formula; case; functional; remark; result
amorphous Si3N4 surface carrying 4.3 × 10¹⁴ NH2/cm² and 4.3 × 10¹⁴ NH/cm²; band of the symmetric N-H stretch of NH2 bonded to Si (2 modes per cell) at the reacting site before the step N-H* + SiMe3(NMe2) → N-SiMe3* + HNMe2, 1.2 nm² cell; DFT-PBEsol; "not checked against measurements; one small patch, and a learned potential made the glass; rough, from few k-points"; sum of the two in-plane components of the infrared intensity per cell 9.1 km/mol
amorphous SiO2 with 4.1 OH per nm²; "band of the C-C stretch of CH bonded to two C and Hf (the lower in wavenumber of 2 such; one mode per cell) at the reacting site after the step O-H* + O-Hf(C5H5)(NMe2)2* → (O)2Hf(C5H5)(NMe2)* + HNMe2 (earlier: HfCp(NMe2)3 binds at O-H and loses NMe2 as HNMe2), 1.5 nm² cell"; rev-vdW-DF2; "not checked against measurements; one small patch, and a learned potential made the glass; the product may have lower forms"; infrared intensity per cell for polarization perpendicular to the surface 2.1 km/mol
hydroxylated m-HfO2(001) with 7.6 bridging OH/nm²; "band of the antisymmetric Hf-O stretch of O bonded to three Hf (mixed with the symmetric Hf-O stretch of OH bonded to two Hf; the 3rd highest in wavenumber of 3 such; one mode per cell) at the reacting site after the step O-H* + HfCl4 → O-HfCl3* + HCl, 1.1 nm² cell"; rev-vdW-DF2; "not checked against measurements; the product may have lower forms; less sure, as it couples to atoms that were held"; infrared intensity per cell for polarization perpendicular to the surface 0.7 km/mol
clean Ru(0001) surface; "band of the antisymmetric deformation of CH3 bonded to two Ru (mixed with the umbrella of CH3 bonded to two Ru; the higher in wavenumber of 2 such; one mode per cell) at the reacting site after the step AlMe3 → AlMe2* + Me*, 1.0 nm² cell"; rev-vdW-DF2; "not checked against measurements; the product may have lower forms"; infrared intensity per cell for polarization perpendicular to the surface 0.2 km/mol